DFT results

compound, space group, theory, frequency of the lowest Γ-point optical mode (negative values denote imaginary frequencies) [cm-1]
trigonal Al₂GaNSb₂, "P3m1, no. 156", PET-MAD-S 1.6 (machine-learned potential), 32.59
La2ScAlO6, P-6m2, PBEsol, -28.75